Calculated properties

| Crystal | Space group | Method | Shear modulus of elasticity [GPa] | Elastic modulus [GPa] |
|---|---|---|---|---|
| Al₃₅O₃N₃₃ | P3m1 | r2SCAN meta-GGA | 124 | 309 |
| Ti₉Nb₉Zn₁₇Ga₃₇ | Immm | r2SCAN meta-GGA | 67 | 171 |
| ScWC₂ | P6₃/mmc | r2SCAN meta-GGA | 175 | 431 |
| MnInCr₄Se₈ | F4̄3m | r2SCAN meta-GGA | 23 | 62 |
| K2S3O10 | P-1 | r2SCAN+rVV10 | 10 | 25 |
| Hf₉V₁₁Si₁₀ | Pmm2 | r2SCAN meta-GGA | 71 | 188 |
| PtTe | R3̄m | r2SCAN+rVV10 | 29 | 76 |
| Sc3Co3Al2Te | P4/nmm | DFT (PBEsol) | 49 | 128 |
| Ca5Cu2Ga2As4S2 | R-3m | r2SCAN+rVV10 | 47 | 114 |
| GaTeCl | Pnnm | r2SCAN meta-GGA | 12 | 28 |
| CuGeSbTe | R3m | r2SCAN+rVV10 | 24 | 64 |
| Zr₂BeGe₃Se | P4/nmm | r2SCAN meta-GGA | 80 | 195 |
| Cd₃₁TcTe₂₄Se₈ | Cmm2 | r2SCAN+rVV10 | 13 | 37 |
| Ho₃Cu₃AlSi₂ | Pnma | r2SCAN meta-GGA | 61 | 151 |
| NaMgSnPS | P63mc | r2SCAN+rVV10 | 14 | 38 |
| calcium peroxide | Pa3̄ | r2SCAN meta-GGA | 18 | 52 |